crystal  system  method  remark  EB(C 1s) (adsorbate-free surface E_vac = 0, calibrated to one experimental line) [eV]
fluorinated (-111) face of monoclinic-phase HfO2 carrying 18.3 fluorine atoms per square nanometer  C atom (bonded to 3 H and N; C-N 1.49 Å) of intact adsorbed Ta(NMe2)5, coverage 0.76 per nm²  r2SCAN ΔSCF on r2SCAN+rVV10 geometries  its lab check passed, but had no case like this; the surface is metastable, as it has a lower form; a bond of the surface opens  292.10
clean α-Al2O3(0001) surface  C atom (bonded to O and S, and to O of the surface) of intact adsorbed COS, coverage 0.73 per nm²  PBEsol ΔSCF on r2SCAN+rVV10 geometries  its lab check passed, but had no case like this; less sure, as electrons probably drifted into a level that the hole pulls down  294.33